BEEF-vdW on rev-vdW-DF2 geometries predicts that an ordered monolayer of the alcohol C4H10O (R-OH → RO* + ½ H2, R = butyl) on clean Ag(111) (packing density 4.63 molecules/nm², 1 per supercell) (remark: not checked against measurements) has a reaction energy per molecule (from the uncoated surface and the gas, negative if favourable) of 0.24 eV and a work function of the uncoated surface of 4.65 eV.